Computed values

Al_In (4-fold site) in ScIn₂S₄ [Imma] (1 out of 8) was studied in r²SCAN, where its ΔE_sub equals -1.0 eV.

Neutral Va_N in Ti₄N [Pm3̄m] (simulation box of 35 atoms) was studied in r2SCAN+D3(BJ)-ATM, where its average DOS within approximately ±0.4 eV of the Fermi level equals 0.969 states/eV per atom.